DFT results

r²SCAN gives B3F3Ga4O9 [P2, monoclinic] a density of 5.00 g/cm³, an energy above competing phases of 31 meV/atom and a cohesive energy of 5.51 eV/atom.